[DFT (PBEsol)] one W adatom on strained Ru(0001) (εxx = εyy = +3%) (remark: not checked against measurements): hopping barrier along the easiest diffusion direction = 0.583 eV